Simulation summary

| formula | symmetry | theory | magnetic moment per atom [Bohr magnetons per atom] |
|---|---|---|---|
| monoclinic AlCu2Mn2Zn | C2/m | r²SCAN | 0.00 |